DFT results

| formula | symmetry | system | method | remark | result |
|---|---|---|---|---|---|
| MoF₂Cl₂ + F channel of gas-phase MoF₃Cl₂ dissociation | - | - | CCSD(T)//ωB97X-D3(BJ) | not checked against measurements; some of this molecule's thresholds have a large triples correction | bond dissociation energy at 0 K 3.70 eV |
| beta-Si₃N₄ | - | Ge_Si-Hᵢ pair, charge +1, C1 symmetry, local vibrational mode: the highest of 4, mainly a stretch of N-H | PBEsol at r2SCAN's lattice | rough, as the stretch pulls hard on its neighbours | harmonic wavenumber 2181 cm-1 |
| Pd(111)/wz-GaN(0001)/Pd(111) heterostructure under short-circuit conditions | - | 8 cation layers, mismatch taken up by straining the fcc Pd, abrupt interfaces, no domain walls, layers counted from the electrode the polarization points away from | r2SCAN+rVV10 | not checked against measurements | out-of-plane polar cation-anion offset in cation plane 1 0.59 Å; out-of-plane polar cation-anion offset in cation plane 2 0.63 Å; out-of-plane polar cation-anion offset in cation plane 3 0.63 Å; out-of-plane polar cation-anion offset in cation plane 4 0.63 Å; out-of-plane polar cation-anion offset in cation plane 5 0.63 Å; out-of-plane polar cation-anion offset in cation plane 6 0.64 Å |
| the gas-phase reaction Si(nPr)Cl3 + HF → Si(nPr)FCl2 + HCl | - | - | ωB97M(2)//PBE0-D3(BJ) | - | reaction enthalpy at 298 K -48.5 kJ/mol |
| bare (100) face of TiN | - | surface Ti atom (bonded to 5 N, and to F of the adsorbate; 0.1 Å above the adsorbate-free surface's top heavy atom; one of 2 alike) beside reacted XeF2 (split into Xe (on Ti) and 2 × F (on Ti)), θ = 0.86 nm⁻² | PBEsol ΔSCF on r2SCAN+rVV10 geometries | its lab check passed, but had no case like this; other products may be lower | core-level Ti 2p3/2 binding-energy shift (relative to the substrate's own line) 0.80 eV |
| amorphous InGaZnO_x (In/Ga/Zn molar ratio 3/1/1) | - | O atom (bonded to 3 In and 1 Ga; 2.99 Å from the defect) at an O vacancy (charge +2; the missing O was bonded to 2 In and 2 Zn; nearest metals Zn at 2.2 Å, Zn at 2.7 Å, In at 2.9 Å, Ga at 3.1 Å and Ga at 3.1 Å) | HSE06 on r2SCAN geometries | such values missed their lab check; a learned potential made the glass | quadrupole coupling C_Q of ¹⁷O -2.68 MHz |
| gas-phase dissociative ionization e⁻ + SiMeI3 → SiMeI2 + I⁺ + 2 e⁻ | - | - | PBE0-D3(BJ)//ωB97X-D3(BJ) | not checked against measurements | thermochemical threshold energy at 0 K 13.38 eV |
| the aqueous cleavage of the Si-N bond of Si(OH)3-NHSi(CH3)3 (a cluster model of SiCN) by F⁻ | - | 3 further explicit waters, etchant at 1 mol/L, associative path | r2SCAN-D4/SMD//B3LYP-D4 | this method missed its lab check; in ωB97M-V/SMD it lies below a neighboring minimum, so is no barrier from that side | Gibbs energy of the first transition state relative to the separated reactants (Si-F forms, 25 °C) 38.0 kJ/mol |
| gaseous GaMe3(PH3)⁺ | - | doublet, cation of: trimethyl(phosphine)gallium | ωB97X-D3(BJ) | - | highest Hirshfeld spin population on one methyl ligand 0.76; Hirshfeld spin population on the phosphine ligand 0.01 |
| polar orthorhombic (Pca21) ZrO2 with Cd on 6.25% of the cation sites and compensating vacancies on 3.12% of the O sites | - | stress-free, one quasi-random Zr30Cd2O62 cell, single domain, axis 1 the long one and 3 along the polarization as counted from fluorite | r2SCAN+rVV10 | not checked against measurements | elastic constant C11 345 GPa; elastic constant C22 351 GPa; elastic constant C33 357 GPa; elastic constant C23 124 GPa; elastic constant C13 115 GPa; elastic constant C12 141 GPa |
| gas-phase dissociative electron attachment e⁻ + AlMe2(OtBu) → AlMe2⁻ + OtBu | - | - | ωB97M-V//ωB97X-D3(BJ) | not checked against measurements | thermochemical threshold energy at 0 K 4.23 eV |
| GaAs(001)-β2(2×4), clean | - | reaction As4(g) → As4* (adsorption of a growth species), 2.55 nm² supercell | r2SCAN+rVV10 | not checked against measurements | adsorption energy (negative if bound) -0.90 eV |
| NbO + F⁺ + 2e⁻ channel in the electron ionization of gas-phase NbOF | - | - | PBE0-D3(BJ)//ωB97X-D3(BJ) | not checked against measurements | thermochemical threshold energy at 0 K 23.06 eV |
| 4-atom W cluster on the W(110) surface | - | no reaction with the surface | PBEsol | the same calculation in r2SCAN+rVV10 missed its lab check | energy of the heaped or upright form less the flat-lying form 2.50 eV |
| amorphous SiO2 with one OH group to six Si (modelled as Si36O75H6) | - | reaction Si-O + HF → Si-F + H-O of one molecule with one Si-O bond, at one 1.64 Å bond picked for a low transition state, with the attacked Si bonded to 4 O, and the leaving O to 2 Si at an angle of 120° to the bond, in the product | r2SCAN+rVV10 | the glass is a bond-switching model | Bader charge of the attacked Si 3.28 e; Bader charge of the leaving O -1.45 e; Bader charge of the molecule's F -0.85 e; Bader charge of the transferred H 0.65 e |
| amorphous InGaZnO_x (In/Ga/Zn molar ratio 2/2/1) | - | Ga atom (bonded to 5 O; 3.82 Å from the defect) at interstitial H (charge -1; as a hydroxyl; nearest metals Zn at 2.3 Å, Ga at 2.4 Å, Ga at 2.4 Å, In at 2.8 Å and In at 2.9 Å) | r²SCAN | such values missed their lab check; a learned potential made the glass; it may ionize in a larger cell; metals trap two of the electrons, and in HSE06 such forms are almost never as stable as charge +1; the sign means little, as η is near 1 | quadrupole coupling C_Q of ⁷¹Ga -6.6 MHz; field-gradient asymmetry η 0.92 |
| decomposition of surface-bound Ru(PF₃)₄ to Ru(PF₃)₃* and PF₃* on Ru/Si-terminated CsCl-type RuSi (110) | - | - | r2SCAN+rVV10//rev-vdW-DF2 | the same calculation in rev-vdW-DF2 missed its lab check; the saddle has no imaginary mode on a rigid slab | activation barrier from the adsorbed reactant 0.01 eV |
| Ti₅Si₃ | No. 193 | interstitial Co (Coᵢ) diffusion | optB86b-vdW on r2SCAN geometries | not checked against measurements | migration barrier (along [001]) 0.44 eV; upper bound on the migration barrier (in all three dimensions) 2.33 eV; solution energy at the highest saddle (against bulk Co) 0.74 eV |
| amorphous-phase Y₂Si₂O₇ | - | reaction Y-O + H2O → Y-OH + H-O of one molecule with one Y-O bond, at one 2.26 Å bond picked for a low product, with the attacked Y bonded to 8 O, and the leaving O to 1 Si and 2 Y at angles of 98° and 141° to the bond | r2SCAN on r2SCAN+rVV10 geometries | barely checked against measurements; a learned potential made the glass; other bonds change too; probably about 0.2 eV too low, to judge by coupled cluster on molecules; the search is unsure in glasses with a metal; the attacked bond doesn't fully break; a higher saddle may lie on the way | transition-state energy (relative to the free gas and the empty glass) -0.68 eV; activation barrier (from the molecule's lowest state beside the bond) 0.80 eV |
| bare Ru(0001) | - | reaction C4H9S* → C4H8 + SH* at a full inhibitor layer of butanethiol (bound by BuSH → C4H9S* + ½ H2; 5.7 per nm²), 1.57 nm² cell | transition-state theory on optB88-vdW//r2SCAN+rVV10 | r2SCAN+rVV10 missed its lab check on layers' densities and losses; a lower path may exist; the loss may only thin the layer; the product isn't quite the equation's; with estimated vibrations | log10 of the net rate per site in s⁻¹, ignoring competing reactions (150 °C) -5.0; log10 of the net rate per site in s⁻¹, ignoring competing reactions (250 °C) -1.6; log10 of the net rate per site in s⁻¹, ignoring competing reactions (350 °C) 0.8; log10 of the net rate per site in s⁻¹, ignoring competing reactions (450 °C) 2.5 |
| Al + Au system (two neutral atoms in free space) | - | lowest electronic state found, head-on collision, vs. center-of-mass energy | scalar-relativistic LDA | not checked against measurements | distance of closest approach (at 1000 eV) 0.567 Å; distance of closest approach (at 3000 eV) 0.3947 Å |
| elementary step HCOOH* → COOH* + H* on Cl-covered Rh(111) with 6.0 preadsorbed Cl atoms per nm² | - | supercell area of 1.01 nm² | harmonic transition-state theory on optB88-vdW//rev-vdW-DF2 | the same calculation in rev-vdW-DF2 missed its lab check on clean surfaces' barriers | log10 of the forward rate constant in s⁻¹ (200 °C) 6.7; log10 of the forward rate constant in s⁻¹ (300 °C) 7.6; log10 of the forward rate constant in s⁻¹ (400 °C) 8.3; log10 of the backward rate constant in s⁻¹ (300 °C, per site at unit coverages) 5.7 |
| reaction CoCl₂(OH)(g) + e⁻ → CoCl₂(g) + OH⁺(g) + 2e⁻ | - | - | ωB97M-V//ωB97X-D3(BJ) | not checked against measurements | thermochemical threshold energy at 0 K 14.70 eV |
| aqueous cleavage of the Si-O bond of Si(OH)2(O⁻)-OSiH3 (a cluster model of SiO2 in an alkali) by HF2⁻ | - | extra explicit waters: 3, etchant: 1 M, mechanism: associative | LC-ωPBE-D3(BJ)/SMD//B3LYP-D4 | this method missed its lab check; continuum solvation is poor at so high a charge | Gibbs energy of the reactant complex relative to the separated reactants (25 °C) -31.1 kJ/mol; Gibbs energy of the first transition state relative to the separated reactants (Si-F forms, 25 °C) 10.3 kJ/mol; Gibbs energy of the intermediate relative to the separated reactants (adduct, 25 °C) -7.0 kJ/mol; Gibbs energy of the second transition state relative to the separated reactants (Si-O breaks, 25 °C) 33.4 kJ/mol; Gibbs energy of the product complex relative to the separated reactants (25 °C) -10.4 kJ/mol |